First-principles data

Calculations on the neutral point defect V_Si in Sc2SiO5 (I41/amd) (32-atom cell, from the pure elements) with BEEF-vdW (remark: doubtful: it includes the strain energy of another functional's geometry) yield a formation energy of 15.12 eV.
With HSE06, we obtain for the neutral point defect V_Sc (16-fold site) in Ni7Sc3P4 (C2/m) (28-atom cell, from the pure elements) (remark: doubtful: it includes the strain energy of another functional's geometry) a formation energy of 4.33 eV.
With HSE06, we obtain for the neutral point defect V_Zn (14-fold site) in GaZn3Y4 (R-3m) (32-atom cell, from the pure elements) (remark: doubtful: it includes the strain energy of another functional's geometry) a formation energy of 1.14 eV.
With r2SCAN, we obtain for the neutral point defect V_P in Ir2BaBP (I4mm) (25-atom cell, from the pure elements) a formation energy of 2.96 eV.
With SevenNet-l3i5 (machine-learned potential), we obtain for the neutral point defect V_Ba in RhLa2CaBa (P4/mmm) (30-atom cell, from the pure elements) a formation energy of 0.34 eV.
With r2SCAN, we obtain for the neutral point defect As_i in Sr8BaAs6 (R-3) (30-atom cell, from the pure elements) (remark: doubtful: it includes the strain energy of another functional's geometry) a formation energy of 0.79 eV.
Calculations on the neutral point defect Zr_Cu in CuZr4P (P4/mcc) (24-atom cell, from the pure elements) with PBEsol yield a formation energy of 1.07 eV.
With HSE06, we obtain for the neutral point defect V_Ga in Ga4Cr (Im-3m) (25-atom cell, Ga-rich) (remark: doubtful: it includes the strain energy of another functional's geometry) a formation energy of 3.44 eV.
With MS1, we obtain for the neutral point defect V_Te (6-fold site) in BiSb2Te4 (R-3m) (28-atom cell, from the pure elements) (remark: doubtful: it includes the strain energy of another functional's geometry) a formation energy of 0.02 eV.
With r2SCAN+D3(BJ)-ATM, we obtain for a neutral Zr vacancy in Zr4Ru7Ge6 (Im-3m) (34-atom cell, from the pure elements) (remark: doubtful: it includes the strain energy of another functional's geometry) a formation energy of 4.81 eV.
Calculations on the neutral point defect V_O (5-fold site) in TcNa4O5 (I4) (30-atom cell, from the pure elements) with r2SCAN yield a formation energy of 3.67 eV.
With PBEsol, we obtain for the neutral point defect V_O (site 4 of 4) in TiSi3O8 (P3) (36-atom cell, from the pure elements) a formation energy of 5.39 eV.
Calculations on a neutral H interstitial in Sc5Sn3 (P63/mcm) (32-atom cell, Sn-rich) with PBEsol yield a formation energy of -0.90 eV.
With HSE06, we obtain for the neutral point defect V_Y (site 2 of 3) in AgY5Mg4 (P4/mmm) (40-atom cell, from the pure elements) (remark: doubtful: it includes the strain energy of another functional's geometry) a formation energy of 1.87 eV.
Calculations on the neutral point defect V_Ti in Rh2MnTi (P4/mmm) (32-atom cell, from the pure elements) with r2SCAN yield a formation energy of 3.49 eV.
With HSE06, we obtain for a neutral V vacancy in Nb4VSi3 (C2/c) (32-atom cell, from the pure elements) (remark: doubtful: it includes the strain energy of another functional's geometry) a formation energy of 3.58 eV.